Simulation summary

harmonic transition-state theory on rev-vdW-DF2 run on reaction Cu(P(CH3)3)(acac)* → Cu(P(CH3)3)* + acac* on Al-terminated θ-CuAl2(001), acac: acetylacetonate (remark: this method missed its lab check on barriers; the surface itself rearranges; the barrier may be too low, as DFT didn't follow the whole path) finished: common logarithm of the rate constant of the back reaction in s⁻¹ per site, at 300 °C and unit coverages = 5.2
CCSD(T)//PBE0-D3(BJ) run on gas-phase reaction MoO2F2 → MoOF2 + O (remark: not checked against measurements) finished: enthalpy of bond dissociation at 298 K = 614.5 kJ mol⁻¹
DD-RSH-CAM run on alpha-quartz SiO2 (P3221), interstitial N (remark: a lower state may be missing; a further charge may be stable; this method missed its lab check) finished: lowest stable charge state = -3 e
r2SCAN meta-GGA run on InGaZnO₄ in the amorphous state, O atom (of a hydroxyl; neighbours Ga at 1.93 Å (which has 4 O), Ga at 1.95 Å (5 O); H at 0.978 Å; 0.98 Å from the defect) at interstitial H (charge +1; as a hydroxyl; nearest metals Ga at 2.4 Å, Ga at 2.5 Å, Zn at 2.7 Å, Ga at 3.0 Å and Ga at 3.1 Å) (remark: such values missed their lab check; a learned potential made the glass) finished: nuclear quadrupole coupling constant C_Q of ¹⁷O = 6.39 MHz, quadrupole asymmetry parameter η = 0.79
DFT-LDA run on Mg-doped tetragonal (P42/nmc) Hf₀.₅Zr₀.₅O₂ with Mg on 6.25% of cation sites and compensating vacancies on 3.12% of O sites, in-plane lattice fixed to the polar phase's (111) plane at +2% biaxial strain, most stable orientation of this phase, one Hf₁₅Zr₁₅Mg₂O₆₂ special quasirandom structure (remark: the same calculation in r2SCAN+rVV10 missed its lab check; the tetragonal cell is distorted, and is tetragonal only on average) finished: mean strain-clamped static permittivity, electronic plus ionic = 27.3, static permittivity normal to the film at fixed strain, with its fourfold axis at about 55° to the film's normal = 23.1, lowest principal static κ at fixed strain = 20.8, intermediate principal clamped static permittivity ε^S = 29.0, largest principal static dielectric constant at fixed strain = 32.3
optB88-vdW//r²SCAN+rVV10 run on bare Mo(110), reaction BuCHCH2 → C6H11* + H* (by C-H scission; BuCHCH2 = 1-hexene), 1.12 nm² cell (remark: r2SCAN+rVV10 missed its lab check on barriers) finished: activation barrier from the adsorbed state = 0.52 eV, ΔETS (vs. separated reactants) = -1.42 eV
ωB97X-D3(BJ) run on gaseous GeCl4⁺, doublet, cation of: germanium tetrachloride finished: Hirshfeld charge on Ge = 0.52 e, lowest net atomic charge on Cl from Hirshfeld population analysis = 0.05 e, most positive Hirshfeld charge on a single Cl atom = 0.19 e, Ge Hirshfeld spin population = 0.01, lowest Hirshfeld spin population on a single Cl atom = 0.00, most positive spin population of an individual chlorine atom from Hirshfeld analysis = 0.50
TASK run on V_O–2H complex near the a-Al₂O₃/bixbyite In₂O₃(001) interface, in the bixbyite In₂O₃ region, d = 0.0 Å from interface 1 (remark: one site in one model; the passivant doesn't stay bonded at the defect; a nearby site is lower; a lower state of another sort isn't counted; its depth differs with its charge; the same calculation in HSE06 missed its lab check) finished: (+4/+2) charge-transition level measured from the valence-band top of bixbyite In₂O₃ = 0.35 eV
rev-vdW-DF2 run on bare Co(0001), ordered monolayer of the amine C6H7N (R-NH2 → RNH2*, R = phenyl), 3.81 molecules per nm², 2 per cell (remark: this kind of calculation missed its lab check) finished: monolayer thickness (top atom of the uncoated surface to top atom of the molecules, excluding H) = 5.4 Å
transition-state theory on HSE06-D3(BJ)//r²SCAN+rVV10 run on clean InP (111)A substrate with the (2×2) surface structure, reaction Zn(C2H5)2(g) → ZnC2H5* + C2H5* (dissociative adsorption; ZnC2H5 goes to the P atom and C2H5 to the In atom) at two bonded surface atoms (bare In and bare P), 1.80 nm² slab cell (remark: r2SCAN+rVV10 missed its lab check on barriers) finished: log k (base 10, s⁻¹) referenced to the adsorbed state, T = 400 °C = 11.4, log k (base 10, s⁻¹) referenced to the adsorbed state, T = 550 °C = 11.6, log k (base 10, s⁻¹) referenced to the adsorbed state, T = 700 °C = 11.7
TASK on r²SCAN+rVV10 geometries run on ferroelectric o-phase (Pca21) Hf₀.₅Zr₀.₅O₂ (111) layer between two grounded Ru (0001) contacts, 6 cation monolayers, chemically ordered, hcp Ru epitaxially strained to the film, sharp interfaces, monodomain, P referenced to Fm-3m fluorite, 1/2 ML F added at the top interface (1 ML = one per outermost cation), P pointing up (remark: the same calculation in HSE06 missed its lab check) finished: electron Schottky barrier height with polarization pointing away from the interface = 2.26 eV, n-type Schottky barrier with polarisation pointing towards the interface = 2.55 eV, hole Schottky barrier height with polarization pointing away from the interface = 3.11 eV, hole injection barrier at the electrode to which the polarization points = 2.82 eV
HSE06 hybrid DFT run on O-site vacancy in 2:1 In:Ga amorphous oxide (cation atomic ratio), O coordination 2 In + 1 Ga, mean of 9 sites (remark: a learned potential made the glass; not checked against measurements; the RPA puts such levels lower in energy; leaves out sites that trap nothing; some of its traps are shallow in r2SCAN, and may ionise in a larger cell) finished: +2/0 thermodynamic charge-state transition level below the conduction band minimum, one site for both charges = -0.26 eV
r²SCAN+rVV10//rev-vdW-DF2 run on reaction Al(N(CH3)3)* → Al* + N(CH3)3* on Rh(111) precovered with 11.9 AlF per nm², simulation cell of 1.01 nm² in the surface plane (remark: this method puts whole depositions too far uphill; the layer rearranges into a higher form than its reference, and a lower one may exist; the search may have missed a lower arrangement of the layer; the slab's lower magnetic state isn't used) finished: reaction energy for separately adsorbed reactants and products = 0.16 eV
DD-RSH-CAM run on ceria (CeO2) (Fm-3m), P on O's site (remark: a charge may not be stable; r2SCAN misplaces the host's 4f levels; this method missed its lab check) finished: ε(5+/1-) − Ev = 3.60 eV, Ec − ε(5+/1-) = 1.54 eV
HSE06 on r²SCAN+rVV10 geometries run on Mg+Zr co-substituted rocksalt GaN (cation-site fractions: 8.33% Mg, 8.33% Zr), fully relaxed, single Ga₄₀Mg₄Zr₄N₄₈ SQS (remark: not checked against measurements) finished: VBM relative to wurtzite, aligned at the anions = 0.14 eV, CBM relative to wurtzite CBM (aligned at the anions) = -0.55 eV
HSE06 on r²SCAN geometries run on amorphous ternary oxide containing gallium and zinc in a mole ratio of 5 to 1, O atom (bonded to 4 Ga; 3.13 Å from the defect) at an O vacancy holding one H (charge -1; as H on metal; the missing O was bonded to 3 Ga; nearest metals Ga at 1.3 Å, Ga at 2.0 Å, Ga at 2.4 Å, Ga at 3.0 Å and Ga at 3.5 Å) (remark: such values missed their lab check; a learned potential made the glass; metals trap two of the electrons, and in HSE06 such forms are almost never as stable as charge +1) finished: nuclear quadrupole coupling constant C_Q of ¹⁷O = 2.43 MHz
PBEsol on HSE06 geometries run on diamond cubic Si, Tiᵢ, charge +1, spin 3/2, about Td symmetry, nucleus: Si with 4 Si at 2.33 to 2.42 Å and 1 Ti at 2.47 Å, 2.47 Å from the atom with the most spin, mean of 4 alike (remark: the isotropic part lacks core polarization) finished: isotropic hyperfine interaction with the ²⁹Si nucleus = -4.04 MHz, axial spin-dipolar term b of the ²⁹Si A-tensor (A∥ = a_iso + 2b) = -0.42 MHz
CCSD(T)//ωB97X-D3(BJ) run on the gas-phase dissociative ionization e⁻ + SiH2BrI → SiH2Br + I⁺ + 2 e⁻ (remark: not checked against measurements) finished: 0 K thermochemical limit for the reaction = 13.33 eV
r²SCAN+SOC + Boltzmann transport with a constant relaxation time run on Ba3Ge2N2 (P21/m), r2SCAN structure, axes b < a < c (remark: the same calculation in r2SCAN missed its lab check on Hall coefficients for a constant mean free path; without dispersion, so weakly bound layers or chains may lie too far apart; a component's sign depends on the scattering that is assumed; so anisotropic that a polycrystal's value can lie far from the mean; numerically unsure, as it hardly conducts in one direction) finished: ordinary RH at 295 K (low-field limit, directional average, negative if electron-like) = -11.3 ×10⁻¹⁰ m³/C
transition-state theory on optB88-vdW//r²SCAN+rVV10 run on amorphous Si3N4 with 4.3 NH2 and 4.3 NH per nm², tricarbonyl(trimethylenemethane)ruthenium adsorbed on a full inhibitor layer of hexafluoroacetylacetone (enol) (bound by Hhfac + NH2* → C5HO2F6* + NH3; 1.7 per nm²), less one molecule per cell,, 1.16 nm² cell, gas at 10 Pa (remark: not checked against measurements; one patch of a glass that a learned potential made; the slab has a lower form; with estimated vibrations) finished: log10 of the equilibrium fractional coverage of the molecular (non-dissociated) precursor state at 250 °C, ignoring its reactions = -5.4
r2SCAN meta-GGA run on amorphous ternary oxide containing indium and zinc in a mole ratio of 1 to 1, In atom (neighbours O at 2.04, 2.07, 2.30 and 2.43 Å; nearest metal Zn at 2.80 Å; 1.98 Å from the defect) with the most spin in its sphere at an O vacancy (charge +1; the missing O was bonded to 1 In and 2 Zn; nearest metals Zn at 1.8 Å, In at 2.0 Å, Zn at 2.3 Å, Zn at 3.4 Å and Zn at 3.5 Å) (remark: not checked against measurements; a learned potential made the glass; this method's Ga and In couplings were 30 to 70% too small in two measured radicals; the isotropic part lacks core polarization; this form is never the stable one in HSE06) finished: ¹¹⁵In hyperfine tensor average (Axx + Ayy + Azz)/3 = 3061 MHz, ¹¹⁵In hyperfine coupling tensor principal component (smallest in magnitude) = 2970 MHz, principal value of A(¹¹⁵In) with the second-largest magnitude = 2976 MHz, principal hyperfine parameter Aii of ¹¹⁵In (largest in magnitude) = 3237 MHz
r2SCAN meta-GGA run on monoclinic (P21/c) ZrO2 with Se on 6.25% of the anion sites, variable-cell relaxation to zero stress, Zr₃₂O₆₀Se₄ supercell (remark: not checked against measurements) finished: direction-averaged optical permittivity = 5.58
r2SCAN meta-GGA run on PtSi (No. 62), N substituting for Si in an off-center position (remark: not checked against measurements; the crystal distorts easily, so it may depend on the cell; a host atom left its site as it relaxed; may depend on the cell's size) finished: ΔEf relative to the most stable N site (Pt-rich limit set by E_f = 0 for a native defect) = 2.23 eV, ΔEf relative to the most stable N site (Si-rich limit set by E_f = 0 for a native defect) = 3.34 eV, formation energy relative to the most stable N site, at the midpoint of the chemical potential range = 2.78 eV
HSE06 on r²SCAN geometries run on amorphous In-Ga oxide (In:Ga = 1:1), In atom (bonded to 6 O at 2.07 to 2.30 Å), defect-free, quenched sample 2 (remark: such values missed their lab check, which had only other elements; a learned potential made the glass) finished: QCC C_Q for In-115 = -284 MHz